First-principles data

Crystal & Case & Functional & Remark & Result \\
\hline
second intermediate in the aqueous cleavage of the In-O bond of In(OH)2(H2O)-OIn(OH)2(H2O) (a cluster model of In2O3) by oxalic acid & 3 further explicit waters, etchant at 1 mol/L, a path on which the metal first binds the new group; at this point: with the bond whole and a new group other than water on the metal & ωB97M-V/SMD//B3LYP-D4 & - & WBI of the In–O bond to the leaving group 0.39 \\
the second transition state in the aqueous cleavage of the In-O bond of In(OH)F(H2O)-OIn(OH)2(H2O) (a cluster model of In2O3) by HF with H3O⁺ & 3 further explicit waters, etchant at 1 mol/L, its parts already together, a path on which the metal first binds the new group; at this point: In-O forms and In-O breaks & ωB97M-V/SMD//B3LYP-D4 & a structure keeps a stray imaginary mode & WBI of the In–O bond to the leaving group 0.10; net atomic charge of the indium centre from intrinsic atomic orbitals 1.62 e; IAO charge on the leaving O -0.89 e; In-O WBO (bond being formed) 0.26 \\